{"compound": "Si vacancy with added 3 H near the interface of HfO2/SiO2 on Si0.75Ge0.25(001) strained to Si", "system": "interface 1 (upper (001) face of Si0.75Ge0.25 under SiO2), 3.1 Å into Si0.75Ge0.25", "method": "TASK", "remark": "one site in one model; shallow levels aren't counted", "stable defect charge at E_F − E_V = 0, with E_V that of Si0.75Ge0.25 [e]": 0.00, "thermodynamically stable charge state at E_F = E_CBM in Si0.75Ge0.25 [e]": -1}
{"compound": "vacant Si site near the interface between a pseudomorphic Si0.75Ge0.25 layer and its Si(001) substrate", "system": "3.4 Å into the Si0.75Ge0.25 from interface 1, site bonded to 4 Si", "method": "DFT-HSE06", "remark": "one site in one model; shallow levels aren't counted; a nearby site is lower; a lower state of another sort isn't counted", "stable defect charge at E_F − E_V = 0, with E_V that of Si0.75Ge0.25 [e]": 0.00, "thermodynamically stable charge state at E_F = E_CBM in Si0.75Ge0.25 [e]": -2}
{"compound": "interstitial H at the interface between SiO2 and Si0.75Ge0.25(001) strained to the Si lattice", "system": "6.8 Å inside Si0.75Ge0.25 from interface 2, neighbours 1 Ge + 1 Si (charge +1) and 1 Si (charge -1)", "method": "DFT-HSE06", "remark": "one site in one model; shallow levels aren't counted; its depth differs with its charge", "stable defect charge at E_F − E_V = 0, with E_V that of Si0.75Ge0.25 [e]": 1, "thermodynamically stable charge state at E_F = E_CBM in Si0.75Ge0.25 [e]": -1}